DFT results

## gold aluminum gallium sulfide Au$_{2}$AlGaS$_{4}$ (space group I222)
vdW-DF2 results
bulk modulus K: 24 GPa